{"compound": "Ga3RhSr2", "space_group": "P6/mmm", "method": "r2SCAN meta-GGA", "magnetic moment [μB/atom]": 0.00}
{"compound": "BiCsO2", "space_group": "C2/c", "method": "r²SCANh", "magnetic moment [μB/atom]": 0.00}
{"compound": "F5FeKRb2", "space_group": "P-421m", "method": "GGA-PBEsol", "magnetic moment [μB/atom]": 0.00}
{"compound": "Br3La3S2Te", "space_group": "P21/m", "method": "r²SCAN+D4", "magnetic moment [μB/atom]": 0.00}